ordered Pb2CdSe2.5S0.5 (C2/m) by PBEsol (remark: doubtful: it relaxed to a cell whose proportions differ from the given one's by over 8%) -> V/N 26.0 Å³ per atom